formula, space group, case, method, remark, result
"first intermediate (IM1) of the aqueous In(OH)₂(H₂O)-NH₂ + H₃PO₄ reaction (In–N cleavage, InN cluster model)", -, "3 further explicit waters, etchant at 1 mol/L, a path on which the metal first binds the new group; at this point: with the bond whole and a new group other than water on the metal", B3LYP-D4/C-PCM, -, distance between the central In and the leaving N 2.259 Å
hexagonal La2O3, P-3m1, "Cr on La's site, net spin 4 μB at charge -1 and 5 μB at charge -2, in a metastable form at charge -1", HISS + one-dimensional multiphonon theory with HSE06 coupling, "one charge is never the lowest (negative U); the spin is unsure; such values missed their lab check badly, and real capture can be far faster", "electron-capture cross section of the -1 charge state at room temperature, direct multiphonon process 4.3e-16 cm²"